r2SCAN, with independent particles predicts that Ir3Ge2Te (P21/c) has a film's extinction coefficient k at 193 nm of 2.37, a film's refractive index n at 193 nm of 2.31 and a thickness for an optical density of 3 at 193 nm of 44 nm. DFT (r2SCAN) gives trigonal Be2AlF7 (P312, trigonal) a shear modulus of 39 GPa and a Young's modulus of 95 GPa.